Calculated properties

| Compound | Symmetry | System | Functional | E_vac − EF [eV] |
|---|---|---|---|---|
| Ag3BiTe4 | C2/m | (100) surface, ending in AgBiTe2 over Te | r2SCAN+rVV10 | 4.7 |
| (001) Ti₆C₃N₂ surface | C2/m, no. 12 | terminated by a half-occupied layer of N over 3 Ti | r2SCAN | 4.5 |
| (110) Be₁₃Ca surface | Fm3̄c, no. 226 | terminated by CaBe over Be | r2SCAN | 3.2 |
| (100) In₂AuZr₃ surface | P4/mmm, no. 123 | terminated by 3 Zr over AuIn₂ | r2SCAN | 3.3 |
| (211) Ga₂Nb₃ surface | P4/mbm, no. 127 | terminated by Nb over Nb and 2 Ga | r2SCAN | 4.3 |
| (101) Ruddlesden–Popper V₃Sr₄O₁₀ surface | - | terminated by Sr over O, Sr and O | r2SCAN | 1.9 |
| (0001) Mo₃Te₂Se₂S₂ surface | P3m1, no. 156 | terminated by Te over Mo, Te and S | r2SCAN+rVV10 | 4.6 |
| (110) Al₈Cu₄U surface | I4/mmm, no. 139 | terminated by a half-occupied layer of Cu over 2 Al | r2SCAN | 4.2 |
| (001) Nb₅Ge surface | Cmmm, no. 65 | terminated by Nb₂Ge over 3 Nb | r2SCAN | 3.6 |
| (001) MgY₂ surface | Cmcm, no. 63 | terminated by MgY2 over MgY2 | r2SCAN | 3.5 |
| Nb3Rh | Pm-3n | (111) surface, ending in 3 Nb over Rh | r2SCAN | 3.7 |
| (011) Au₂La₃Ca surface | Pmc2₁, no. 26 | terminated by LaAu over Ca | r2SCAN | 3.0 |
| (0001) SbS surface | P3̄m1, no. 164 | terminated by S over Sb, S, Sb, S and Sb | r2SCAN+rVV10 | 5.1 |
| (110) Ni₄Ti₂HfSb₄ surface | I4̄2m, no. 121 | terminated by Ni over Ti₂Sb₂ | r2SCAN | 4.3 |
| (0001) SnGa₅SrBa₄ surface | P6̄m2, no. 187 | terminated by a half-occupied layer of Ba over BaGa | r2SCAN | 2.3 |
| YRu3Si2 | P6/mmm | (11-21) surface, ending in YRu2Si2 over Ru | r2SCAN | 4.5 |
| (001) La₆SiSe₂S₃ surface | C2/m, no. 12 | terminated by La over Se | r2SCAN+rVV10 | 3.1 |
| (101̄1) Sc₄SbS₃ surface | P6₃/mmc, no. 194 | terminated by Sb (out of ScSb) over Sc, Sc, S, S, ScS, ScSb, S, Sc (out of ScSb) and Sc | r2SCAN | 3.7 |
| (130) Pt₃Ge₂ surface | Cmcm, no. 63 | terminated by Pt over Ge | r2SCAN | 5.0 |
| Ca2Pd3Ge | R-3m | (10-11) surface, ending in half a plane of Pd over Ca | r2SCAN | 2.8 |
| (100) Sn₂Mn surface | I4/mcm, no. 140 | terminated by Sn over Sn | r2SCAN | 4.2 |
| (111) BiPdHo surface | F4̄3m, no. 216 | terminated by Bi over Pd | r2SCAN | 4.9 |
| koutekite (Cu₅As₂) | - | (021) face, terminated by 2 Cu over CuAs₂ | r2SCAN | 4.8 |
| cubic perovskite BaMoO3 | Pm-3m | (110) surface, ending in half a plane of O over BaMoO | r2SCAN | 3.7 |
| (112) FeCu₃S₄ surface | I4̄2m, no. 121 | terminated by 4 S over Cu₃Fe | r2SCAN | 6.2 |
| (111̄) NbTiO₄ surface | Cm, no. 8 | terminated by 3 O over TiNb₂ | r2SCAN | 4.3 |
| (101̄0) Sn₆Mn₆Sc surface | P6/mmm, no. 191 | terminated by 2 Sn over 4 Mn | r2SCAN | 4.4 |
| (101̄1) Chevrel-phase Mo₆YSe₈ surface | - | terminated by a half-occupied layer of Y over Se | r2SCAN | 4.7 |
| (110) β-PaH₃ surface | Pm3̄n, no. 223 | terminated by 2 H over Pa | r2SCAN | 2.6 |
| (101̄1) Ni₉Mg₂Ca surface | R3̄m, no. 166 | terminated by a half-occupied layer of Ca over Ni | r2SCAN | 3.4 |
| La5Sb3 | P63/mcm | (10-10) surface, ending in LaSb over La | r2SCAN+rVV10 | 2.7 |
| (0001) SnAgY surface | P6₃mc, no. 186 | terminated by Ag over Sn | r2SCAN | 4.9 |